Zr2CSn MAX phase in P63/mmc | GGA-PBEsol | calculated energy band gap 0.00 eV